Computed values

Ca₆IrSr₂ (Fm3̄m) was studied in DFT-r2SCAN, where its enthalpy of formation equals -0.15 eV per atom. La5NO2S4 (P-1) was studied in DFT-HSE06, where its calculated widest band gap in the vicinity of the Fermi level equals 2.298 eV and its calculated energy gap between occupied and unoccupied states equals 2.298 eV. Bi substituting for Sb (next to 3 Cr and 3 Fe) in CrFe3Sb4 (P-3m1) (1 in 16) was studied in DFT-PBEsol, where its energy of substitution equals 0.75 eV. Within PET-OMat-S (machine-learned potential), a FeLaMnSi₂(100) slab (I4̄m2) (5.9 Å film) is found to have an E_surf of 1.55 J/m^2.